With HSE06 on r²SCAN geometries, we obtain for an O atom (bonded to 2 Ga and 1 Zn; 3.16 Å from the defect) at an O vacancy with one H 2.8 Å away (charge -1; as H on metal; the missing O was bonded to 3 Ga; the metals nearest to the vacant site are Ga at 1.5 Å, Ga at 1.6 Å, Ga at 2.3 Å, Ga at 2.9 Å and Ga at 3.1 Å) in amorphous ternary oxide containing gallium and zinc in a mole ratio of 5 to 1 (remark: such values missed their lab check; a learned potential made the glass; metals trap two of the electrons) a ¹⁷O C_Q of 5.32 MHz.